First-principles data

orthorhombic VHgNaO₄ (space group Cmcm, No. 63) was studied in PBE+U, where its unit-cell parameter a equals 6.449 Å, its unit cell dimension b equals 9.006 Å and its c lattice constant equals 7.408 Å.